Formula & Space group & Method & Remark & Mixing energy relative to SnSiO$_4$ and SnGeO$_4$ in the P2 structure [meV/atom] \\
\hline
Ge$_2$O$_{12}$SiSn$_3$ & P2 & r2SCAN+D3(BJ) & doubtful: it includes the strain energy of another functional's geometry & 6.963 \\